[DFT (r2SCAN)] HfC (Fm-3m, #225), palladium diffusion by exchange with a vacancy, substitutional on the C site, paired with V_C (remark: not checked against measurements): solute–vacancy binding enthalpy at 0 K (positive when the pair is bound) = 0.14 eV
[DFT (r2SCAN)] Ti2AlN (P63/mmc, #194), magnesium diffusion by exchange with a vacancy, substitutional on the Al site, paired with V_Al (remark: not checked against measurements): solute–vacancy binding enthalpy at 0 K (positive when the pair is bound) = -0.03 eV
[optB86b-vdW on r²SCAN geometries] NbC (Fm-3m), Ge migration by the vacancy mechanism, on C's site, paired with a vacancy of C (remark: not checked against measurements): solute–vacancy binding enthalpy at 0 K (positive when the pair is bound) = -0.02 eV
[DFT (r2SCAN)] TaN (P-6m2, #187), antimony diffusion by exchange with a vacancy, substitutional on the Ta site, paired with V_Ta (remark: not checked against measurements): solute–vacancy binding enthalpy at 0 K (positive when the pair is bound) = 0.60 eV
[PBEsol on r²SCAN geometries] TiSi (Pnma), Ni migration by the vacancy mechanism, on Si's site, paired with a vacancy of Si, axes b < c < a (remark: not checked against measurements): solute–vacancy binding enthalpy at 0 K (positive when the pair is bound) = 0.11 eV
[optB86b-vdW on r²SCAN geometries] RuSi (Pm-3m, #221), chromium diffusion by exchange with a vacancy, substitutional on the Ru site, paired with V_Ru (remark: not checked against measurements; may not be converged with the cell's size): solute–vacancy binding enthalpy at 0 K (positive when the pair is bound) = -0.17 eV
[optB86b-vdW on r²SCAN geometries] OsAl (Pm-3m, #221), gallium diffusion by exchange with a vacancy, substitutional on the Al site, paired with V_Al (remark: not checked against measurements; in the lowest pair an atom of Os has filled the Al vacancy and left its own site empty): solute–vacancy binding enthalpy at 0 K (positive when the pair is bound) = 0.19 eV
[RPBE on r²SCAN geometries] NbAl3 (I4/mmm, #139), magnesium diffusion by exchange with a vacancy, substitutional on the Al site, paired with V_Al (remark: not checked against measurements): solute–vacancy binding enthalpy at 0 K (positive when the pair is bound) = -0.05 eV
[PBEsol on r²SCAN geometries] ScAl (Pm-3m), Re migration by the vacancy mechanism, starting from Re on Sc's site and a vacancy of Sc, whose lowest pair has Re moved to Al's site (remark: not checked against measurements; the host rearranges differently round the pair and the lone vacancy): solute–vacancy binding enthalpy at 0 K (positive when the pair is bound) = 0.94 eV
[RPBE on r²SCAN geometries] Mo2C (Pbcn, #60), niobium diffusion by exchange with a vacancy, on the Mo site, paired with a V_Mo, axes a < c < b (remark: not checked against measurements): solute–vacancy binding enthalpy at 0 K (positive when the pair is bound) = 0.02 eV
[RPBE on r²SCAN geometries] Ta2C (P-3m1), Sn migration by the vacancy mechanism, on Ta's site, paired with a vacancy of Ta (remark: not checked against measurements): solute–vacancy binding enthalpy at 0 K (positive when the pair is bound) = 1.38 eV
[RPBE on r²SCAN geometries] RuTi (Pm-3m, #221), chromium diffusion by exchange with a vacancy, substitutional on the Ru site, paired with V_Ru (remark: not checked against measurements): solute–vacancy binding enthalpy at 0 K (positive when the pair is bound) = -0.09 eV
[optB86b-vdW on r²SCAN geometries] Ni2Al3 (P-3m1, #164), ruthenium diffusion by exchange with a vacancy, substitutional on the Al site, paired with V_Al (remark: not checked against measurements; the host rearranges differently round the pair and the lone vacancy; in the lowest pair an atom of Ni has filled the Al vacancy and left its own site empty): solute–vacancy binding enthalpy at 0 K (positive when the pair is bound) = 0.42 eV
[PBEsol on r²SCAN geometries] Nb4N3 (I4/mmm, #139), sodium diffusion by exchange with a vacancy, substitutional on the Nb site, paired with V_Nb (remark: not checked against measurements): solute–vacancy binding enthalpy at 0 K (positive when the pair is bound) = -0.03 eV
[optB86b-vdW on r²SCAN geometries] ZrC (Fm-3m), Sc migration by the vacancy mechanism, on Zr's site, paired with a vacancy of Zr (remark: not checked against measurements): solute–vacancy binding enthalpy at 0 K (positive when the pair is bound) = 0.83 eV
[PBEsol on r²SCAN geometries] ZrSi2 (Cmcm), Bi migration by the vacancy mechanism, on Si's site, paired with a vacancy of Si, axes c < a < b (remark: not checked against measurements): solute–vacancy binding enthalpy at 0 K (positive when the pair is bound) = 0.44 eV